According to LDA, the (100) facet of AgCuAl in Imm2, no. 44 (4.5 Å film) has an E_vac − EF of 4.55 eV. According to r2SCAN+D3(BJ)-ATM, a sheet of 2H-SnS₂ (3 layers) has an ionisation energy of 7.08 eV. As measured, SnS2 (P-3m1) has an ionisation energy of 6.44 eV (single crystal, 300 K, slight surface contamination, possible band bending, XPS). According to PBEsol, a (001) film of MgS (about 10 Å thick, with Cd for the outermost Mg) has an ionisation energy of 4.89 eV. At the PET-OMat-S (machine-learned potential) level, Ge₃C in P3m1, no. 156 shows a lowest zone-centre optic mode frequency (negative when imaginary) of 76.16 cm^-1. At the MACE-MPA-0 (machine-learned potential) level, AlCu in C2/m, no. 12 shows a cell volume per atom of 13.5 Å3/atom. At the PBE level, a sheet of BiSbSTe₂ (remark: doubtful) shows an electron affinity of 3.09 eV. At the HSE03 level, a (11-20) film of HgCdSe₂ (about 9 Å thick, with S for the outermost Se) shows a calculated minimum vertical band gap of 1.737 eV. According to r2SCAN, GaAl₃Sb₄ in Amm2, no. 38 has a density of 4.504 g/cm³, an average distance from each atom to its closest neighbor of 2.669 Å, an a-axis length of 4.365 Å, a b-axis length of 8.730 Å, a cell length c of 12.34 Å and a mean Sb–neighbor distance (4 nearest neighbors) of 2.673 Å.